First-principles data

Task: estimate the DFT-r2SCAN result for a neutral Cu vacancy (site 3 of 3) in ScCu9In2 (C2/m) (36-atom cell, from the pure elements).
Answer: E_form 1.0 eV

Task: estimate the SevenNet-l3i5 (machine-learned potential) result for neutral V_Al (site 2 of 4) in Ti-Al compound TiAl7 (C2/m) (32-atom supercell, Al-rich conditions).
Answer: E_form 0.5 eV

Task: estimate the DFT-r2SCAN result for neutral Sn_La (6-fold site) in La-Ga-Sn compound La5Ga2Sn (I4/mcm) (supercell size: 32 atoms, reference: pure elements).
Answer: E_form -0.6 eV

Task: estimate the vdW-DF-cx result for a neutral V vacancy in K2VFCl4 (P4/mmm) (32-atom cell, from the pure elements) (remark: doubtful: it includes the strain energy of another functional's geometry).
Answer: E_form 5.2 eV

Task: estimate the DFT-HSE06 result for neutral V_Sr (site 2 of 2) in Sr-Ni-Cu compound Sr2NiCu (R3m) (supercell size: 28 atoms, reference: pure elements) (remark: doubtful: it includes the strain energy of another functional's geometry).
Answer: E_form 2.0 eV

Q: What does DFT-PBEsol give for a neutral Si interstitial in Ba5GaSi2 (I4/mcm) (32-atom cell, from the pure elements)?
A: The E_form is 0.1 eV.

Task: estimate the DFT-HSE06 result for neutral O_i in Sr2Zn3Ga4Ge (strontium zinc gallium germanide) (P-4m2) (supercell size: 30 atoms, reference: pure elements) (remark: doubtful: it includes the strain energy of another functional's geometry).
Answer: E_form -2.5 eV

Q: What does optB88-vdW give for a neutral O vacancy (next to 1 Rh) in Ba3Rh2BiO9 (P-3m1) (30-atom cell, from the pure elements) (remark: doubtful: it includes the strain energy of another functional's geometry)?
A: The E_form is 2.3 eV.

Q: What does DFT-r2SCAN give for neutral Ta_Ga in Ta-Rh-Cu-Ga compound TaRhCuGa (F-43m) (supercell size: 32 atoms, reference: pure elements)?
A: The E_form is 2.1 eV.

Q: What does DFT-PBEsol give for neutral P_Ga (site 1 of 4) in ordered Ga0.5Al0.5P (C2) (supercell size: 32 atoms, reference: pure elements)?
A: The E_form is 2.5 eV.

Task: estimate the r2SCAN+SOC result for neutral In_i in Au-In-Bi compound Au12In3Bi (Amm2) (supercell size: 32 atoms, reference: pure elements) (remark: doubtful: it includes the strain energy of another functional's geometry).
Answer: E_form 1.0 eV

Q: What does rev-vdW-DF2 give for neutral V_Nb (site 1 of 2) in AlNb4C2As (P-6m2) (supercell size: 32 atoms, reference: pure elements) (remark: doubtful: it includes the strain energy of another functional's geometry)?
A: The E_form is 3.2 eV.

Task: estimate the DFT-PBEsol result for a neutral Zr vacancy (site 2 of 2) in Zr3In (I4/mmm) (36-atom cell, Zr-rich).
Answer: E_form 2.1 eV

Task: estimate the DFT (LDA) result for neutral P_Ga (site 7 of 8) in ordered GaP0.125As0.75Sb0.125 (Pm) (supercell size: 32 atoms, reference: pure elements) (remark: doubtful: it includes the strain energy of another functional's geometry).
Answer: E_form 2.0 eV

Q: What does PET-OMat-S (machine-learned potential) give for neutral Zn_Ni in Sc-Ni-Zn compound ScNiZn3 (Pm-3m) (supercell size: 30 atoms, reference: pure elements)?
A: The E_form is 0.3 eV.

Q: What does DFT (LDA) give for neutral V_Se (site 2 of 2) in ordered Cs0.5Rb0.5LiSe (P4mm) (supercell size: 48 atoms, reference: pure elements) (remark: doubtful: it includes the strain energy of another functional's geometry)?
A: The E_form is 4.4 eV.